First-principles data

| formula | space group | case | functional | formation energy E_f [eV] |
|---|---|---|---|---|
| Cr4NiZnS8 | F-43m | neutral missing sulfur atom (v_S), site 16e at 0.87 0.87 0.87, S-rich | r2SCAN | 2.98 |